Computed values

1. orthorhombic Zr$_{3}$AlN (space group Cmcm), r2SCAN structure, axes a < c < b: r2SCAN + Boltzmann transport with a constant relaxation time (remark: this method missed its lab check on Hall coefficients for a constant mean free path; so anisotropic that a polycrystal's value can lie far from the mean) ordinary weak-field Hall coefficient at 295 K (negative if electron-like) (field along a) 10.6 ×10⁻¹⁰ m³/C, ordinary weak-field Hall coefficient at 295 K (negative if electron-like) (field along b) 0.789 ×10⁻¹⁰ m³/C, ordinary weak-field Hall coefficient at 295 K (negative if electron-like) (field along c) -2.83 ×10⁻¹⁰ m³/C, ordinary weak-field Hall coefficient at 295 K (negative if electron-like) (averaged over directions) 2.86 ×10⁻¹⁰ m³/C
2. tetragonal Pt$_{5}$ZnP (space group P4/mmm), r2SCAN structure: r2SCAN + Boltzmann transport with a constant relaxation time (remark: this method missed its lab check on Hall coefficients for a constant mean free path) ordinary weak-field Hall coefficient at 295 K (negative if electron-like) (field along a) 4.50 ×10⁻¹⁰ m³/C, ordinary weak-field Hall coefficient at 295 K (negative if electron-like) (field along c) 1.47 ×10⁻¹⁰ m³/C, ordinary weak-field Hall coefficient at 295 K (negative if electron-like) (averaged over directions) 3.49 ×10⁻¹⁰ m³/C
3. cubic Y$_{3}$SnC (space group Pm$\bar{3}$m), r2SCAN structure: HSE06 + Boltzmann transport with a constant mean free path (remark: the same calculation in r2SCAN missed its lab check) ordinary weak-field Hall coefficient at 295 K (negative if electron-like) -7.47 ×10⁻¹⁰ m³/C
4. CaCu4In (space group F-43m), r2SCAN structure: r2SCAN + spin-orbit coupling + Boltzmann transport with a constant relaxation time (remark: the same calculation in r2SCAN missed its lab check on Hall coefficients for a constant mean free path; the mean Hall coefficient's sign depends on the scattering that is assumed) ordinary weak-field Hall coefficient at 295 K (negative if electron-like) -0.093 ×10⁻¹⁰ m³/C
5. delta-gallium, r2SCAN structure: r2SCAN + Boltzmann transport with a constant mean free path (remark: this method missed its lab check; the mean Hall coefficient's sign depends on the scattering that is assumed; the bands' parts of the mean Hall coefficient nearly cancel, so unequal scattering could change even its sign) ordinary weak-field Hall coefficient at 295 K (negative if electron-like) (field along a) -0.347 ×10⁻¹⁰ m³/C, ordinary weak-field Hall coefficient at 295 K (negative if electron-like) (field along c) -0.857 ×10⁻¹⁰ m³/C, ordinary weak-field Hall coefficient at 295 K (negative if electron-like) (averaged over directions) -0.517 ×10⁻¹⁰ m³/C
6. Cs (space group Fm-3m), r2SCAN structure: HSE06 + Boltzmann transport with a constant relaxation time (remark: the same calculation in r2SCAN missed its lab check on Hall coefficients for a constant mean free path) ordinary weak-field Hall coefficient at 295 K (negative if electron-like) -7.33 ×10⁻¹⁰ m³/C
7. YRhIn (space group P-62m), r2SCAN structure: HSE06 + Boltzmann transport with a constant relaxation time (remark: the same calculation in r2SCAN missed its lab check on Hall coefficients for a constant mean free path; so anisotropic that a polycrystal's value can lie far from the mean) ordinary weak-field Hall coefficient at 295 K (negative if electron-like) (field along a) -0.911 ×10⁻¹⁰ m³/C, ordinary weak-field Hall coefficient at 295 K (negative if electron-like) (field along c) -7.84 ×10⁻¹⁰ m³/C, ordinary weak-field Hall coefficient at 295 K (negative if electron-like) (averaged over directions) -3.22 ×10⁻¹⁰ m³/C
8. Pd2As (space group Cmc21), r2SCAN structure, axes a < c < b: r2SCAN + Boltzmann transport with a constant mean free path (remark: this method missed its lab check; the bands' parts of the mean Hall coefficient nearly cancel, so unequal scattering could change even its sign) ordinary weak-field Hall coefficient at 295 K (negative if electron-like) (field along a) -10.6 ×10⁻¹⁰ m³/C, ordinary weak-field Hall coefficient at 295 K (negative if electron-like) (field along b) 1.05 ×10⁻¹⁰ m³/C, ordinary weak-field Hall coefficient at 295 K (negative if electron-like) (field along c) 3.25 ×10⁻¹⁰ m³/C, ordinary weak-field Hall coefficient at 295 K (negative if electron-like) (averaged over directions) -2.09 ×10⁻¹⁰ m³/C
9. D022 Al3Ti (space group I4/mmm), r2SCAN structure: PBEsol + Boltzmann transport with a constant mean free path (remark: the same calculation in r2SCAN missed its lab check; a component's sign depends on the scattering that is assumed) ordinary weak-field Hall coefficient at 295 K (negative if electron-like) (field along a) 2.08 ×10⁻¹⁰ m³/C, ordinary weak-field Hall coefficient at 295 K (negative if electron-like) (field along c) 2.49 ×10⁻¹⁰ m³/C, ordinary weak-field Hall coefficient at 295 K (negative if electron-like) (averaged over directions) 2.22 ×10⁻¹⁰ m³/C
10. Ca3Ga5 (space group Cmcm), r2SCAN structure, axes a < b < c: r2SCAN + Boltzmann transport with a constant mean free path (remark: this method missed its lab check; so anisotropic that a polycrystal's value can lie far from the mean) ordinary weak-field Hall coefficient at 295 K (negative if electron-like) (field along a) -1.60 ×10⁻¹⁰ m³/C, ordinary weak-field Hall coefficient at 295 K (negative if electron-like) (field along b) 8.20 ×10⁻¹⁰ m³/C, ordinary weak-field Hall coefficient at 295 K (negative if electron-like) (field along c) 7.01 ×10⁻¹⁰ m³/C, ordinary weak-field Hall coefficient at 295 K (negative if electron-like) (averaged over directions) 4.54 ×10⁻¹⁰ m³/C
11. rhombohedral Na$_{2}$Li$_{5}$Sn$_{4}$ (space group R$\bar{3}$m), r2SCAN structure: LAK + Boltzmann transport with a constant mean free path (remark: the same calculation in r2SCAN missed its lab check; so anisotropic that a polycrystal's value can lie far from the mean; numerically unsure, as it hardly conducts in one direction) ordinary weak-field Hall coefficient at 295 K (negative if electron-like) (field along a) -2.97 ×10⁻¹⁰ m³/C, ordinary weak-field Hall coefficient at 295 K (negative if electron-like) (field along c) -5.49 ×10⁻¹⁰ m³/C, ordinary weak-field Hall coefficient at 295 K (negative if electron-like) (averaged over directions) -3.81 ×10⁻¹⁰ m³/C
12. tetragonal LuNi$_{4}$P$_{2}$ (space group P4$_{2}$/mnm), r2SCAN structure: LAK + Boltzmann transport with a constant relaxation time (remark: the same calculation in r2SCAN missed its lab check on Hall coefficients for a constant mean free path) ordinary weak-field Hall coefficient at 295 K (negative if electron-like) (field along a) 3.63 ×10⁻¹⁰ m³/C, ordinary weak-field Hall coefficient at 295 K (negative if electron-like) (field along c) 9.19 ×10⁻¹⁰ m³/C, ordinary weak-field Hall coefficient at 295 K (negative if electron-like) (averaged over directions) 5.48 ×10⁻¹⁰ m³/C
13. orthorhombic Sr$_{2}$Bi$_{3}$ (space group Pnna), r2SCAN structure, axes c < b < a: HSE06 + Boltzmann transport with a constant relaxation time (remark: the same calculation in r2SCAN missed its lab check on Hall coefficients for a constant mean free path; without dispersion, so weakly bound layers or chains may lie too far apart; so anisotropic that a polycrystal's value can lie far from the mean) ordinary weak-field Hall coefficient at 295 K (negative if electron-like) (field along a) 3.32 ×10⁻¹⁰ m³/C, ordinary weak-field Hall coefficient at 295 K (negative if electron-like) (field along b) -13.8 ×10⁻¹⁰ m³/C, ordinary weak-field Hall coefficient at 295 K (negative if electron-like) (field along c) -11.8 ×10⁻¹⁰ m³/C, ordinary weak-field Hall coefficient at 295 K (negative if electron-like) (averaged over directions) -7.43 ×10⁻¹⁰ m³/C
14. YRh2Si2 (space group I4/mmm), r2SCAN structure: r2SCAN + Boltzmann transport with a constant relaxation time (remark: this method missed its lab check on Hall coefficients for a constant mean free path) ordinary weak-field Hall coefficient at 295 K (negative if electron-like) (field along a) 6.90 ×10⁻¹⁰ m³/C, ordinary weak-field Hall coefficient at 295 K (negative if electron-like) (field along c) 6.84 ×10⁻¹⁰ m³/C, ordinary weak-field Hall coefficient at 295 K (negative if electron-like) (averaged over directions) 6.88 ×10⁻¹⁰ m³/C
15. YZn3 (space group Pnma), r2SCAN structure, axes b < a < c: PBEsol + Boltzmann transport with a constant mean free path (remark: the same calculation in r2SCAN missed its lab check) ordinary weak-field Hall coefficient at 295 K (negative if electron-like) (field along a) 2.06 ×10⁻¹⁰ m³/C, ordinary weak-field Hall coefficient at 295 K (negative if electron-like) (field along b) 2.29 ×10⁻¹⁰ m³/C, ordinary weak-field Hall coefficient at 295 K (negative if electron-like) (field along c) 5.53 ×10⁻¹⁰ m³/C, ordinary weak-field Hall coefficient at 295 K (negative if electron-like) (averaged over directions) 3.29 ×10⁻¹⁰ m³/C
16. CaGe2 (space group P63mc), r2SCAN structure: LAK + Boltzmann transport with a constant mean free path (remark: the same calculation in r2SCAN missed its lab check; the mean Hall coefficient's sign depends on the scattering that is assumed) ordinary weak-field Hall coefficient at 295 K (negative if electron-like) (field along a) -122 ×10⁻¹⁰ m³/C, ordinary weak-field Hall coefficient at 295 K (negative if electron-like) (field along c) -53.3 ×10⁻¹⁰ m³/C, ordinary weak-field Hall coefficient at 295 K (negative if electron-like) (averaged over directions) -99.2 ×10⁻¹⁰ m³/C
17. orthorhombic Cs$_{2}$Cu$_{5}$Se$_{4}$ (space group Cmcm), r2SCAN structure, axes a < c < b: LAK + Boltzmann transport with a constant relaxation time (remark: the same calculation in r2SCAN missed its lab check on Hall coefficients for a constant mean free path; a component's sign depends on the scattering that is assumed; so anisotropic that a polycrystal's value can lie far from the mean; numerically unsure, as it hardly conducts in one direction) ordinary weak-field Hall coefficient at 295 K (negative if electron-like) (field along a) 83.3 ×10⁻¹⁰ m³/C, ordinary weak-field Hall coefficient at 295 K (negative if electron-like) (field along b) 10.3 ×10⁻¹⁰ m³/C, ordinary weak-field Hall coefficient at 295 K (negative if electron-like) (field along c) -5.11 ×10⁻¹⁰ m³/C, ordinary weak-field Hall coefficient at 295 K (negative if electron-like) (averaged over directions) 29.5 ×10⁻¹⁰ m³/C
18. hexagonal LaNiIn (space group P$\bar{6}$2m), r2SCAN structure: HSE06 + Boltzmann transport with a constant mean free path (remark: the same calculation in r2SCAN missed its lab check; so anisotropic that a polycrystal's value can lie far from the mean) ordinary weak-field Hall coefficient at 295 K (negative if electron-like) (field along a) 1.03 ×10⁻¹⁰ m³/C, ordinary weak-field Hall coefficient at 295 K (negative if electron-like) (field along c) 10.3 ×10⁻¹⁰ m³/C, ordinary weak-field Hall coefficient at 295 K (negative if electron-like) (averaged over directions) 4.11 ×10⁻¹⁰ m³/C
19. Ti3Rh2In3 (space group P-62m), r2SCAN structure: r2SCAN + spin-orbit coupling + Boltzmann transport with a constant relaxation time (remark: the same calculation in r2SCAN missed its lab check on Hall coefficients for a constant mean free path; a component's sign depends on the scattering that is assumed; so anisotropic that a polycrystal's value can lie far from the mean) ordinary weak-field Hall coefficient at 295 K (negative if electron-like) (field along a) 2.32 ×10⁻¹⁰ m³/C, ordinary weak-field Hall coefficient at 295 K (negative if electron-like) (field along c) -8.43 ×10⁻¹⁰ m³/C, ordinary weak-field Hall coefficient at 295 K (negative if electron-like) (averaged over directions) -1.27 ×10⁻¹⁰ m³/C
20. orthorhombic LuNiGe (space group Pnma), r2SCAN structure, axes b < a < c: LAK + Boltzmann transport with a constant relaxation time (remark: the same calculation in r2SCAN missed its lab check on Hall coefficients for a constant mean free path; so anisotropic that a polycrystal's value can lie far from the mean) ordinary weak-field Hall coefficient at 295 K (negative if electron-like) (field along a) 5.99 ×10⁻¹⁰ m³/C, ordinary weak-field Hall coefficient at 295 K (negative if electron-like) (field along b) 0.560 ×10⁻¹⁰ m³/C, ordinary weak-field Hall coefficient at 295 K (negative if electron-like) (field along c) 2.53 ×10⁻¹⁰ m³/C, ordinary weak-field Hall coefficient at 295 K (negative if electron-like) (averaged over directions) 3.03 ×10⁻¹⁰ m³/C
21. orthorhombic rhodium diselenide (space group Pnma), r2SCAN structure, axes b < c < a: PBEsol + Boltzmann transport with a constant mean free path (remark: the same calculation in r2SCAN missed its lab check; it has a gap, or nearly one, in some functional, so may be no metal) ordinary weak-field Hall coefficient at 295 K (negative if electron-like) (field along a) 3.16 ×10⁻¹⁰ m³/C, ordinary weak-field Hall coefficient at 295 K (negative if electron-like) (field along b) -21.1 ×10⁻¹⁰ m³/C, ordinary weak-field Hall coefficient at 295 K (negative if electron-like) (field along c) -10.2 ×10⁻¹⁰ m³/C, ordinary weak-field Hall coefficient at 295 K (negative if electron-like) (averaged over directions) -9.38 ×10⁻¹⁰ m³/C
22. rhombohedral AgMo$_{6}$Se$_{8}$ (space group R$\bar{3}$), r2SCAN structure: PBEsol + Boltzmann transport with a constant mean free path (remark: the same calculation in r2SCAN missed its lab check) ordinary weak-field Hall coefficient at 295 K (negative if electron-like) (field along a) -1.85 ×10⁻¹⁰ m³/C, ordinary weak-field Hall coefficient at 295 K (negative if electron-like) (field along c) -8.40 ×10⁻¹⁰ m³/C, ordinary weak-field Hall coefficient at 295 K (negative if electron-like) (averaged over directions) -4.04 ×10⁻¹⁰ m³/C
23. orthorhombic Sc$_{9}$Ni$_{5}$Ge$_{8}$ (space group Immm), r2SCAN structure, axes a < b < c: HSE06 + Boltzmann transport with a constant relaxation time (remark: the same calculation in r2SCAN missed its lab check on Hall coefficients for a constant mean free path; a component's sign depends on the scattering that is assumed; may not be converged; so anisotropic that a polycrystal's value can lie far from the mean) ordinary weak-field Hall coefficient at 295 K (negative if electron-like) (field along a) -4.87 ×10⁻¹⁰ m³/C, ordinary weak-field Hall coefficient at 295 K (negative if electron-like) (field along b) 0.325 ×10⁻¹⁰ m³/C, ordinary weak-field Hall coefficient at 295 K (negative if electron-like) (field along c) -0.167 ×10⁻¹⁰ m³/C, ordinary weak-field Hall coefficient at 295 K (negative if electron-like) (averaged over directions) -1.57 ×10⁻¹⁰ m³/C
24. Bi2Te3-type diindium tritelluride, r2SCAN structure: r2SCAN + spin-orbit coupling + Boltzmann transport with a constant mean free path (remark: the same calculation in r2SCAN missed its lab check; without dispersion, so weakly bound layers or chains may lie too far apart; so anisotropic that a polycrystal's value can lie far from the mean) ordinary weak-field Hall coefficient at 295 K (negative if electron-like) (field along a) -7.46 ×10⁻¹⁰ m³/C, ordinary weak-field Hall coefficient at 295 K (negative if electron-like) (field along c) -10.2 ×10⁻¹⁰ m³/C, ordinary weak-field Hall coefficient at 295 K (negative if electron-like) (averaged over directions) -8.35 ×10⁻¹⁰ m³/C